First-principles data

bilayer of H-WSeTe (Se-W-Te from the bottom) with its upper layer shifted 1/6 of the cell's long diagonal from AbA AbA stacking, sites lettered from the bottom, anions in capitals, AbA BcB is at 1/3 | r2SCAN+rVV10 (remark: not checked against measurements) | energy relative to AbA BcB stacking: 49.80 meV per unit cell | interlayer distance between facing atomic planes: 3.780 angstrom | electrostatic potential jump from the vacuum below to the vacuum above: 1390.6 mV